Experimentally, CoPS (pyrite-type derivative) has a density of 5.08 g/cm³ (298 K, tetragonal, X-ray density). Within r²SCAN, CoPS (space group Pmn2₁, no. 31) is found to have a density of 5.02 g/cm³, a decomposition energy (negative if stable) of -90 meV atom⁻¹ and a cohesive energy of the solid of 4.30 eV/atom.